cubic zinc arsenide (Zn3As2) [Pn-3m, cubic]; SCAN; density of states within about 0.2 eV of the Fermi level: 0.148 states/eV per atom
WC-type niobium nitride, +0.75% biaxial strain in the (11-20) plane; revPBE+SOC; density of states within about 0.2 eV of the Fermi level: 0.106 states/eV per atom